DFT results

| Compound | System | Functional | Remark | Result |
|---|---|---|---|---|
| GaP (F-43m) with Sn on 6.25% of the Ga sites (1.5×10²¹ cm⁻³) | periodic array of neutral dopants, at the undoped r2SCAN lattice, no spin-orbit coupling | r²SCAN | not checked against measurements | Ec(L) − E_CBM in the undoped host 0.186 eV; change from undoped to doped in the band-edge-referenced energy of the L conduction valley 0.013 eV; energy separation of the Γ valley from the lowest conduction band minimum in the undoped crystal 0.485 eV; conduction valley shift (EΓ − Ec)_doped − (EΓ − Ec)_undoped 0.009 eV |
| bulk AlSb (F-43m) in which Be substitutes for 6.25% of the Al (N_Be = 1.1×10²¹ cm⁻³) | periodic array of neutral dopants, at the undoped r2SCAN+rVV10 lattice, no spin-orbit coupling | TASK on r²SCAN geometries | not checked against measurements | Ec(L) − E_CBM in the undoped host 0.373 eV; change from undoped to doped in the band-edge-referenced energy of the L conduction valley -0.015 eV; energy separation of the Γ valley from the lowest conduction band minimum in the undoped crystal 0.956 eV; conduction valley shift (EΓ − Ec)_doped − (EΓ − Ec)_undoped -0.038 eV |
| bulk ZnTe (F-43m) in which Li substitutes for 6.25% of the Zn (N_Li = 1.1×10²¹ cm⁻³) | periodic array of neutral dopants, at the undoped r2SCAN+rVV10 lattice, no spin-orbit coupling | TASK on r²SCAN geometries | not checked against measurements | Ec(L) − E_CBM in the undoped host 0.263 eV; change from undoped to doped in the band-edge-referenced energy of the L conduction valley -0.037 eV |
| GaAs (F-43m) with Hf on 6.25% of the Ga sites (1.4×10²¹ cm⁻³) | periodic array of neutral dopants, at the undoped r2SCAN lattice, no spin-orbit coupling | r²SCAN | not checked against measurements | Ec(L) − E_CBM in the undoped host 0.411 eV; change from undoped to doped in the band-edge-referenced energy of the L conduction valley -0.085 eV |
| ZnTe (F-43m) at a substitutional In doping level of 5.6×10²⁰ cm⁻³ (Zn-site dopant fraction x = 3.12%) | periodic array of neutral dopants, at the undoped r2SCAN+rVV10 lattice, no spin-orbit coupling | TASK on r²SCAN geometries | not checked against measurements | Ec(L) − E_CBM in the undoped host 0.259 eV |
| GaSb (F-43m) at a substitutional Te doping level of 5.5×10²⁰ cm⁻³ (Sb-site dopant fraction x = 3.12%) | periodic array of neutral dopants, at the undoped r2SCAN+rVV10 lattice, no spin-orbit coupling | r²SCAN | not checked against measurements | Ec(L) − E_CBM in the undoped host 0.194 eV; change from undoped to doped in the band-edge-referenced energy of the L conduction valley 0.009 eV; CBM-referenced energy of the pristine host's conduction valley at 0.81 of the Γ→X path 0.557 eV; doping-induced change in the Δ-valley energy (k = 0.81 ΓX) relative to the conduction band edge 0.022 eV |
| GaSb (F-43m) at a substitutional Mg doping level of 5.5×10²⁰ cm⁻³ (Ga-site dopant fraction x = 3.12%) | periodic array of neutral dopants, at the undoped r2SCAN+rVV10 lattice, no spin-orbit coupling | LAK on r²SCAN geometries | not checked against measurements | Ec(L) − E_CBM in the undoped host 0.126 eV; change from undoped to doped in the band-edge-referenced energy of the L conduction valley -0.015 eV; CBM-referenced energy of the pristine host's conduction valley at 0.81 of the Γ→X path 0.455 eV; doping-induced change in the Δ-valley energy (k = 0.81 ΓX) relative to the conduction band edge -0.020 eV |
| SiGe (F-43m) at a substitutional Cd doping level of 7.3×10²⁰ cm⁻³ (Ge-site dopant fraction x = 3.12%) | ordered alloy, periodic array of neutral dopants, at the undoped r2SCAN lattice, no spin-orbit coupling | LAK on r²SCAN geometries | not checked against measurements; its carriers are neither clearly free nor bound | Ec(L) − E_CBM in the undoped host 0.451 eV; change from undoped to doped in the band-edge-referenced energy of the L conduction valley 0.014 eV |
| bulk GaSb (F-43m) in which C substitutes for 6.25% of the Sb (N_C = 1.1×10²¹ cm⁻³) | periodic array of neutral dopants, at the undoped r2SCAN+rVV10 lattice, no spin-orbit coupling | r²SCAN | not checked against measurements | Ec(L) − E_CBM in the undoped host 0.195 eV; change from undoped to doped in the band-edge-referenced energy of the L conduction valley 0.354 eV; CBM-referenced energy of the pristine host's conduction valley at 0.81 of the Γ→X path 0.559 eV; doping-induced change in the Δ-valley energy (k = 0.81 ΓX) relative to the conduction band edge 0.418 eV |
| GaSb (F-43m) with Cd on 6.25% of the Ga sites (1.1×10²¹ cm⁻³) | periodic array of neutral dopants, at the undoped r2SCAN+rVV10 lattice, no spin-orbit coupling | LAK on r²SCAN geometries | not checked against measurements | Ec(L) − E_CBM in the undoped host 0.132 eV; change from undoped to doped in the band-edge-referenced energy of the L conduction valley -0.009 eV; CBM-referenced energy of the pristine host's conduction valley at 0.81 of the Γ→X path 0.467 eV; doping-induced change in the Δ-valley energy (k = 0.81 ΓX) relative to the conduction band edge -0.008 eV |
| bulk AlSb (F-43m) in which Se substitutes for 6.25% of the Sb (N_Se = 1.1×10²¹ cm⁻³) | periodic array of neutral dopants, at the undoped r2SCAN+rVV10 lattice, no spin-orbit coupling | r²SCAN | not checked against measurements | Ec(L) − E_CBM in the undoped host 0.229 eV; change from undoped to doped in the band-edge-referenced energy of the L conduction valley -0.016 eV; energy separation of the Γ valley from the lowest conduction band minimum in the undoped crystal 0.626 eV; conduction valley shift (EΓ − Ec)_doped − (EΓ − Ec)_undoped -0.152 eV |
| GaAs (F-43m) at a substitutional Tl doping level of 3.4×10²⁰ cm⁻³ (Ga-site dopant fraction x = 1.56%) | periodic array of neutral dopants, at the undoped r2SCAN lattice, no spin-orbit coupling | LAK on r²SCAN geometries | not checked against measurements | Ec(L) − E_CBM in the undoped host 0.271 eV; change from undoped to doped in the band-edge-referenced energy of the L conduction valley 0.000 eV |